{"compound": "AgCa5(110)", "space_group": "P4/mmm", "system": "slab thickness = 10.6 Å", "method": "HSE06 hybrid DFT", "remark": "doubtful", "DOS near EF (about ±0.2 eV) [states/eV per atom]": 0.945}
{"compound": "MoW2Ta2(10-11)", "space_group": "R-3m", "system": "slab thickness = 11.3 Å", "method": "r2SCAN meta-GGA", "DOS near EF (about ±0.2 eV) [states/eV per atom]": 0.757}
{"compound": "Ru2MoNb3", "space_group": "Cmmm", "method": "HISS", "DOS near EF (about ±0.2 eV) [states/eV per atom]": 0.331}
{"compound": "RuBiAs", "space_group": "P21/c", "system": "(001) surface, 9.0 Å film", "method": "DFT (PBEsol)", "DOS near EF (about ±0.2 eV) [states/eV per atom]": 0.648}
{"compound": "CaMg3", "space_group": "P63/mmc", "system": "(10-11) surface, 7.9 Å film", "method": "HISS", "DOS near EF (about ±0.2 eV) [states/eV per atom]": 0.627}
{"compound": "BiMg2N(11-20)", "space_group": "R-3m", "system": "slab thickness = 9.9 Å", "method": "MS1", "DOS near EF (about ±0.2 eV) [states/eV per atom]": 0.351}
{"compound": "Al3ZnBa", "system": "(100)-oriented film, roughly 13 Å in thickness, outermost Zn sites occupied by Cd", "method": "HSE06 hybrid DFT", "remark": "doubtful", "DOS near EF (about ±0.2 eV) [states/eV per atom]": 0.359}
{"compound": "Cu2SiSe4(101)", "space_group": "I-42m", "system": "slab thickness = 14.2 Å", "method": "HSE06 hybrid DFT", "DOS near EF (about ±0.2 eV) [states/eV per atom]": 0.526}
{"compound": "Nb3WMo8", "space_group": "Immm", "system": "(001) surface, 9.5 Å film", "method": "HSEsol", "DOS near EF (about ±0.2 eV) [states/eV per atom]": 0.570}
{"compound": "Zr2Ti2C3", "space_group": "C2/m", "system": "(010) surface, 4.8 Å film", "method": "DFT (PBEsol)", "DOS near EF (about ±0.2 eV) [states/eV per atom]": 0.644}
{"compound": "MoCoP2(11-20)", "space_group": "P63/mmc", "system": "slab thickness = 8.2 Å", "method": "r2SCAN meta-GGA", "DOS near EF (about ±0.2 eV) [states/eV per atom]": 0.685}
{"compound": "Cu3YMg3(0001)", "space_group": "P63/m", "system": "slab thickness = 6.5 Å", "method": "SOGGA", "remark": "doubtful", "DOS near EF (about ±0.2 eV) [states/eV per atom]": 0.485}